{"compound": "Sn2Ge4Si3C3", "space_group": "Cm, no. 8", "method": "r²SCAN", "density [g/cm³]": 4.986, "mean distance to the nearest neighbour [Å]": 2.157, "lattice constant a [Å]": 6.355, "lattice constant b [Å]": 11.00, "lattice constant c [Å]": 6.175, "β of the conventional cell [°]": 90.01}